Calculated properties

- WCrO6 [P4/mmm, #123]: DFT (PBEsol) formation energy per atom -1.69 eV atom⁻¹